hexagonal tantalum(III) nitride (No. 189), +3% [1-100] uniaxial strain, lateral dimensions fixed
functional: DFT (PBEsol)
remark: doubtful: the average over energy may be far from the value at the Fermi level itself, and can even change the other way
DOS near EF (about ±0.2 eV): 0.106 states/eV per atom

tetragonal Nb3Fe2Au (No. 123)
functional: hybrid DFT (HSE06)
remark: doubtful
mean atomic volume: 16.2 Å^3/atom